DFT results

harmonic transition-state theory on optB88-vdW//rev-vdW-DF2 gives breakdown of Al(CH3)2ClF already adsorbed on Al/Ru-terminated RuAl(110) into Al(CH3)ClF* and CH3* (remark: the same calculation in rev-vdW-DF2 missed its lab check on barriers; the barrier may be too low, as DFT didn't follow the whole path) a log10 of the reverse rate constant in s⁻¹ at 300 °C, per site at unit coverages of 5.7. LC-ωPBE-D3(BJ)/SMD//B3LYP-D4 predicts that the aqueous cleavage of the Si-N bond of Si(NH2)3-NHBH2 (a cluster model of SiBN) by water (helped by H3PO4) (3 further explicit waters, etchant at 1 mol/L, associative path) (remark: this method missed its lab check; the change with temperature is unreliable; probably overstates the barrier, as another protonated group would leave first; ωB97M-V's Si-N barriers are far below those from measured etch rates) has a log10 of the reaction rate per bond in 1/s from the Eyring equation at 80 °C with 1 M etchant of -1.6 and a log10 of the reaction rate per bond in 1/s from the Eyring equation at 160 °C with 1 M etchant of 1.1. r²SCAN predicts that an excess argon atom in a-Ta4N5 (in one cell, at the most stable site, with nearby atoms Ta 2.64, N 2.76, Ta 2.95, N 2.96, N 3.03, N 3.03, Ta 3.23, Ta 3.37 Å away, without zero-point energy) (remark: not checked against measurements; a cell of the glass isn't fully settled; a most stable site has a host atom moved to another place, and a lower one may have been missed; a learned potential made the glass) has a ΔE_sol,min per atom (Ar gas reference) of 2.42 eV. r2SCAN+rVV10 gives the reaction Si-H + H2S → Si-SH + H2 of one molecule with one Si-H bond in amorphous SiC:H with a hydrogen content of 42 at.% (simulation cell Si40C44H60) (at one 1.51 Å bond picked as typical, with the attacked Si bonded to 1 H and 3 C, and the leaving H to 1 Si, before the molecule comes) (remark: the glass is a bond-switching model) a net atomic charge on the attacked Si (Bader) of 2.76 e and a Bader charge q(H) of the leaving atom of -0.67 e.